{"compound": "MgHg3Ti2Se8", "space_group": "C2", "method": "PET-OMAD-S+D3(BJ) (machine-learned potential)", "bulk elastic modulus [GPa]": 35}
{"compound": "aluminium", "space_group": "Fm-3m, cubic", "method": "PBE+rVV10L", "bulk elastic modulus [GPa]": 81, "experimental value": "bulk modulus 72 GPa (298 K)"}
{"compound": "CdVN2", "space_group": "R-3m, rhombohedral", "method": "MACE-MPA-0 (machine-learned potential)", "bulk elastic modulus [GPa]": 174}
{"compound": "delafossite CuInO2", "space_group": "R-3m", "method": "MACE-MPA-0+D3(BJ) (machine-learned potential)", "bulk elastic modulus [GPa]": 114}
{"compound": "ZrWN", "space_group": "P3m1, trigonal", "method": "PBE", "bulk elastic modulus [GPa]": 231}
{"compound": "MgCoTe4", "space_group": "P2_1/c, monoclinic", "method": "SevenNet-0 (machine-learned potential)", "bulk elastic modulus [GPa]": 55}
{"compound": "Mg5STe4", "space_group": "R3m", "method": "SevenNet-l3i5 (machine-learned potential)", "bulk elastic modulus [GPa]": 33}
{"compound": "trigonal Te", "space_group": "P3221", "method": "LDA", "bulk elastic modulus [GPa]": 39, "experimental value": "bulk modulus 23 GPa (298 K)"}